Simulation summary

## stannite Cu₂ZnGeTe₄, Co-on-Ge substitution (Co(Ge)), 1 in 4
HSE06 results
remark: doubtful: the moment doesn't fit the electron count, so bands are partly filled on this k-mesh
computed occupied-unoccupied gap: 0.000 eV
total magnetic moment per cell: 2.5 Bohr magnetons
largest atomic spin magnetic moment: 2.372 Bohr magnetons

## triclinic LiNiSO₄F [P1̄], neutral O vacancy (V(O)) (site 2 of 4), 32-atom cell
BEEF-vdW results
computed occupied-unoccupied gap: 1.064 eV

## monoclinic Pb₂CdSnSe₄ [P2/m], Al-on-Cd substitution (Al(Cd)), 1 in 4
HSE06 results
computed occupied-unoccupied gap: 0.000 eV

## monoclinic Si₈CGe₇ [Cm], neutral Ge antisite on the Si site (Ge(Si)) (site 3 of 6), 32-atom cell
HSE06 results
computed occupied-unoccupied gap: 0.109 eV

## orthorhombic Al₃PAsSb [C222₁], neutral interstitial P (Pᵢ), 24-atom cell
HSE06 results
computed occupied-unoccupied gap: 0.000 eV

## orthorhombic InGa₅As₃Sb₃ [Pmm2], neutral Sb vacancy (V(Sb)) (site 3 of 3), 24-atom cell
HSE06 results
computed occupied-unoccupied gap: 0.000 eV

## monoclinic Cd₅HgSe₆ [Cm]
optB88-vdW results
computed occupied-unoccupied gap: 0.168 eV

## trigonal BiSb₂Te₃ [P3̄m1], neutral Te vacancy (V(Te)) (next to 3 Sb), 48-atom cell
HSE06+D3(BJ) results
computed occupied-unoccupied gap: 0.110 eV

## Ga6AlN3P4 [R3m], neutral P vacancy (site 1 of 4), 42-atom cell
LDA results
computed occupied-unoccupied gap: 0.000 eV

## cubic TaRuFeAl [F4̄3m], neutral Fe antisite on the Ta site (Fe(Ta)), 32-atom cell
LDA results
computed occupied-unoccupied gap: 0.000 eV

## alpha-GeTe [R3m], Mo substituting for Ge, 1 in 16
r²SCAN results
computed occupied-unoccupied gap: 0.000 eV

## 3R-InSe, Ir-on-In substitution (Ir(In)) (site 2 of 2), 1 in 14
LDA results
remark: doubtful: the moment doesn't fit the electron count, so bands are partly filled on this k-mesh
computed occupied-unoccupied gap: 0.000 eV